[ωB97M-V//r²SCAN+rVV10] amorphous SiO2 with 4.1 OH per nm², reaction [C4H10O2Si]H* + HfCp(NMe2)3 → [C4H10O2Si]Hf(C5H5)(NMe2)2* + HNMe2 (HfCp(NMe2)3 = (cyclopentadienyl)tris(dimethylamido)hafnium) at a full inhibitor layer of butyltrihydroxysilane (bound by Si(nBu)(OH)3 + H* → SiC4H11O2* + H2O; 2.8 per nm²), 1.45 nm² cell (remark: not checked against measurements; one patch of a glass that a learned potential made; the slab has a lower form): energy change of reaction from isolated reactants to adsorbed products = -2.02 eV, ΔE_rxn (separated reactants → separated products) = -1.41 eV
[rev-vdW-DF2] bond scission of adsorbed CHNH that gives CNH* and H* on molybdenum (111) (remark: not checked against measurements): ΔE of reaction with adsorbates at infinite separation = -0.40 eV
[r²SCAN+rVV10] amorphous Al2O3 with 7.2 OH per nm², reaction O-H* + WF6 → O-WF5* + HF at a full inhibitor layer of bis(dimethylamino)dimethylsilane (bound by SiMe2(NMe2)2 + H* → SiC4H12N* + C2H7N; 1.8 per nm²), less one molecule per cell,, 1.11 nm² cell (remark: not checked against measurements; one patch of a glass that a learned potential made; other bonds change too; the slab has a lower form): energy change of reaction from isolated reactants to adsorbed products = -1.78 eV, ΔE_rxn (separated reactants → separated products) = -0.98 eV
[optB88-vdW//rev-vdW-DF2] reaction Ti(CH3CH(CH3)O)3(NH2)* → Ti(CH3CH(CH3)O)3* + NH2* on N/Ti-terminated TiN(100) (remark: this method puts whole depositions too far uphill): ΔE of reaction with adsorbates at infinite separation = 1.63 eV